DFT results

compound	symmetry	method	result
GaNi2Mg3	Fd-3m, #227	r2SCAN	average self-force constant of Mg 79 N/m; average self-force constant of Ni 103 N/m; average self-force constant of Ga 132 N/m
MnMgTe2	P-4m2, #115	r2SCAN+rVV10	average self-force constant of Mg 81 N/m; average self-force constant of Mn 90 N/m; average self-force constant of Te 98 N/m
NaCuSO4F	C2/c, #15	r2SCAN	average self-force constant of Na 42 N/m; average self-force constant of Cu 226 N/m; average self-force constant of S 1195 N/m; average self-force constant of O 352 N/m; average self-force constant of F 149 N/m
IrZnTeO6	P-31c, #163	r2SCAN	average self-force constant of Zn 78 N/m; average self-force constant of Ir 690 N/m; average self-force constant of Te 569 N/m; average self-force constant of O 228 N/m
ZnAs2O4	P42/mbc, #135	r2SCAN	average self-force constant of Zn 161 N/m; average self-force constant of As 355 N/m; average self-force constant of O 209 N/m
BaCaSi	P4/nmm	r2SCAN	average self-force constant of Ba 41 N/m; average self-force constant of Ca 72 N/m; average self-force constant of Si 63 N/m
stannite-type FeCu2GeSe4	-	r2SCAN	average self-force constant of Cu 70 N/m; average self-force constant of Fe 113 N/m; average self-force constant of Ge 178 N/m; average self-force constant of Se 135 N/m
ScZn2BiO6	R3, #146	r2SCAN	average self-force constant of Bi 466 N/m; average self-force constant of Zn 137 N/m; average self-force constant of Sc 221 N/m; average self-force constant of O 181 N/m
Dy(OH)2Cl	P21/m	r2SCAN+rVV10	average self-force constant of Dy 228 N/m; average self-force constant of O 388 N/m; average self-force constant of H 276 N/m; average self-force constant of Cl 66 N/m
Ag2Ba	P6/mmm, #191	r2SCAN	average self-force constant of Ba 45 N/m; average self-force constant of Ag 49 N/m
Ni2SiO4	Fd-3m	r2SCAN+U	average self-force constant of Ni 223 N/m; average self-force constant of Si 632 N/m; average self-force constant of O 283 N/m
La3MoO7	P212121	r2SCAN+U	average self-force constant of La 192 N/m; average self-force constant of Mo 477 N/m; average self-force constant of O 155 N/m
Ga4MnZnSe8	P-4, #81	r2SCAN+rVV10	average self-force constant of Zn 94 N/m; average self-force constant of Mn 110 N/m; average self-force constant of Ga 158 N/m; average self-force constant of Se 134 N/m
NiSr2SbO6	I4/m, #87	r2SCAN+U	average self-force constant of Sr 113 N/m; average self-force constant of Ni 295 N/m; average self-force constant of Sb 526 N/m; average self-force constant of O 172 N/m
CmCl3	P63/m, #176	r2SCAN	average on-site force constant of Cm 119 N/m; average self-force constant of Cl 73 N/m
AgGaTeSe	I212121	r2SCAN+rVV10	average self-force constant of Ag 50 N/m; average self-force constant of Ga 138 N/m; average self-force constant of Te 129 N/m; average self-force constant of Se 122 N/m